With DFT-PBEsol, we obtain for gamma′-Co4N a total magnetic moment per atom of 1.26 μB/atom.